Calculated properties

Pb3Sn2Se4S [Cm, #8] was studied in DFT-LDA, where its ΔH_mix relative to Pb3Sn2S5 (C2/m) and Pb3Sn2Se5 (C2/m) equals 3.789 meV/atom.